Computed values

| compound | method | remark | adatom–Co bond length (shortest) at the lowest-barrier diffusion transition state [Å] | h_TS of the easiest hop (zero at the clean surface's outermost atom) [Å] | q_Bader(TS), lowest-barrier hop [e] | adatom local spin magnetic moment, magnitude, by Hirshfeld analysis at the saddle of the minimum-barrier hop [μ_B] |
|---|---|---|---|---|---|---|
| single Ru adatom on Co(0001) with Sb in a quarter of its top layer | RPBE | the added element's arrangement is assumed | 2.25 | 0.91 | -0.16 | 1.48 |